Calculated properties

* In₃As₂Sb [Cm, No. 8]: AM05 (remark: doubtful: it includes the strain energy of another functional's geometry) energy relative to the Cm order with 44% unlike pairs 1.113 meV/atom
* Cd₂SSe [Cm, No. 8]: BLYP (remark: doubtful: it includes the strain energy of another functional's geometry) energy relative to the Cm order with 44% unlike pairs 1.315 meV/atom
* In₂AlSb₃ [Cm, No. 8]: PET-OMat-S (machine-learned potential) energy relative to the Cm order with 44% unlike pairs -5.402 meV/atom
* GaAlP₂ [Cm, No. 8], Cm configuration, 50% heteroatomic pairs: GFN1-xTB (tight binding) energy relative to the Cm order with 44% unlike pairs -2.141 meV/atom
* AlGaAs₂ [Cm, No. 8], Cm configuration, 50% heteroatomic pairs: DFT (PBE) (remark: doubtful: it includes the strain energy of another functional's geometry) energy relative to the Cm order with 44% unlike pairs 0.191 meV/atom
* GaAl2N3 [Cm], Cm order with 50% unlike pairs: DFT (PBEsol) energy relative to the Cm order with 44% unlike pairs -1.630 meV/atom
* MgZn₂O₃ [Cm, No. 8], Cm configuration, 39% heteroatomic pairs: DFT (PBE) (remark: doubtful: it includes the strain energy of another functional's geometry) energy relative to the Cm order with 44% unlike pairs -0.413 meV/atom